First-principles data

- CaGd2Al4SiO12 (space group #142): PBEsol ΔSCF Ce³⁺ Stokes shift 0.26 eV
- Ni16Ge15Te (space group #38), isolated Te solute atom: DFT-r2SCAN dopant solution energy 0.28 eV, enthalpy of solution of the dopant at saturation 0.41 eV, solute misfit volume ΔV 7.8 Å3, vacancy–solute binding energy Eb 0.36 eV
- CsZr9O6N6 (space group #189): DFT-r2SCAN E_form -2.53 eV atom⁻¹
- LiGaGeSe4 (space group #82): DFT-HSE06 calculated minimum vertical gap between the valence and conduction bands 2.93 eV, calculated band gap with SOC 2.72 eV